Calculated properties

formula & space group & functional & unconventional spin Hall conductivity (r²SCAN, spin polarisation along the spin flow) [ħ/e S/cm] & r2SCAN SHC [ħ/e S/cm] \\
\hline
HfNb₂Mo & Immm, orthorhombic & r2SCAN, intrinsic part, bands filled at 300 K & 94 & -264 \\